{"compound": "Si3N4", "system": "recoiling Si atom, β-Si3N4 structure, bonded to 4 N, 182-atom cell at 0 K, kicked along [0.18 -0.36 0.18 -1], 49° from pointing at a bonded neighbour, on a line that passes 0.8 Å from the Si atom 4.1 Å ahead, one trajectory after a recoil of 67.5 eV", "method": "r2SCAN molecular dynamics", "final N_vac(N)": 0.00, "final N_vac(Si)": 1, "number of displaced atoms remaining (interstitial, off-site or antisite)": 2, "number of same-species replacements": 1, "final distance of the primary recoil atom from its original lattice site [Å]": 4.4}